N on O's site in amorphous In-Ga-Zn oxide (In:Ga:Zn = 1:1:2), at an O site originally bonded to In at 2.04 Å, Zn at 2.07 Å, Zn at 2.10 Å, In at 2.17 Å
functional: HSE06 (relaxed in HSE06)
remark: a learned potential made the glass; not checked against measurements, and a related check on crystals missed; one site in one model
reaction energy of filling the O vacancy (negative if favourable) (from ½N2, charge 0 when empty and -1 when filled, Fermi level at the conduction band minimum): 0.88 eV
reaction energy of filling the O vacancy (negative if favourable) (from ½N2, charge +2 when empty and -1 when filled, Fermi level at the conduction band minimum): -0.52 eV

gas-phase reaction TeH(hmds) → Te + SiMe3(NHSiMe3), hmds: bis(trimethylsilyl)amido
functional: PBE0-D3(BJ)
remark: not checked against measurements; spin-orbit coupling is treated only roughly
reaction enthalpy at 298 K: 53.1 kJ/mol
reaction entropy at 298 K and 1 bar: 133 J/(mol K)

La-Nb co-doped m-HfO2 (P21/c), 6.25 cat% La and 6.25 cat% Nb, stress-free, Hf28La2Nb2O64 SQS supercell, one configuration
functional: DFT-r2SCAN
remark: not checked against measurements
energy relative to the polar Pca21 phase: -39.6 meV per formula unit

4H-SiC, Cu_Si, 4H structure, hexagonal Si lattice site, charge-neutral, spin moment 3 μ_B per defect, 1×10²⁰ defects per cm³
functional: PBEsol (partly with r2SCAN force constants) + T-matrix and Boltzmann transport
remark: the same calculation in r2SCAN missed its lab check; leaves out scattering by the defect's spin or reorientation; from a small supercell, whose images affect the defect strongly
mean phonon-defect scattering rate from the mass change alone (2 THz): 0.15 ns⁻¹
mean phonon-defect scattering rate from the mass change alone (3 THz): 0.91 ns⁻¹
mean phonon-defect scattering rate from the mass change alone (4 THz): 4.0 ns⁻¹
mean phonon-defect scattering rate from the mass change alone (6 THz): 66 ns⁻¹
mean phonon-defect scattering rate from the mass change alone (8 THz): 93 ns⁻¹
mean phonon-defect scattering rate from the mass change alone (12 THz): 46 ns⁻¹